Simulation summary

Nb2InSn (Pmm2) by r²SCAN → net magnetization 0.00 μ_B/atom
CoLi5O4 (Aea2, No. 41) by r²SCAN+U → bulk elastic modulus 87 GPa
SrMn2PtTe6 (P1) by r²SCAN → highest magnetic moment on any atom 4.29 μ_B, saturation magnetic polarisation Js 0.00 T, magnitude of the spin polarisation of the Fermi-level density of states 4 %, energy gain of the FM state over the most stable alternative spin configuration -331 meV per magnetic atom
AlIrMn2 (Cmcm, No. 63) by r²SCAN → highest magnetic moment on any atom 3.59 μ_B, saturation magnetic polarisation Js 0.00 T, magnitude of the spin polarisation of the Fermi-level density of states 0.00 %, energy gain of the FM state over the most stable alternative spin configuration -167 meV per magnetic atom
Ag4WO5 (P4212) by r²SCAN → net magnetization 0.00 μ_B/atom
Hg2S4Sn (P-42m, No. 111) by r²SCAN+rVV10 → G 14 GPa, Young's modulus of elasticity 37 GPa
(103) Mn2ScTi4 surface (I4/mmm, No. 139) by GGA-PBEsol → vacuum work function 3.81 eV
Mn4O9W2 (Cc, No. 9) by r²SCAN+U → bulk elastic modulus 157 GPa
Cr3Mo2O12 (Cm, No. 8) by r²SCAN+U → V/N 10.9 Å^3/atom
HfMnSn2 (I4/mmm, No. 139) by r²SCAN → formation energy from the elements -0.22 eV per atom
Hf5TiC5 (C2/m) by r²SCAN → calculated density 11.46 g/cm³, energy above the convex hull of competing phases 94 meV atom⁻¹, cohesive energy 7.72 eV per atom, N(EF) 0.29 per eV per atom
K3BaY3Te7 (P3m1) by r²SCAN (remark: the crystal is unstable) → tellurium release energy referenced to solid Te 3.05 eV per Te atom
AlCuFeGe (F-43m, No. 216) by GGA-PBEsol → net magnetization 0.00 μ_B/atom
Mn3W (Cmcm, No. 63), treated as non-magnetic by r²SCAN → calculated density 12.10 g/cm³, cohesive energy 3.95 eV per atom, N(EF) 1.032 per eV per atom
UReO6 (P212121) by r²SCAN+rVV10 → calculated density 6.89 g/cm³, energy above the convex hull of competing phases 46 meV atom⁻¹, cohesive energy 6.35 eV per atom
Cr3SiSr (P2_1/m, No. 11) by r²SCAN → calculated density 4.67 g/cm³, energy above the convex hull of competing phases 75 meV atom⁻¹, cohesive energy 3.53 eV per atom, N(EF) 0.18 per eV per atom